Computed values

At the r²SCAN on HSE06 geometries level, the Pt(Si)–Al(Si) pair in Si (charge 0, spin 1/2, about C1 symmetry, nucleus: Si with 4 Si at 2.35 to 2.36 Å, 3.77 Å from the atom with the most spin) (remark: the isotropic part lacks core polarization) shows an isotropic ²⁹Si hyperfine coupling a of -23.2 MHz and an axial ²⁹Si hyperfine coupling b (A∥ = a + 2b) of -4.27 MHz.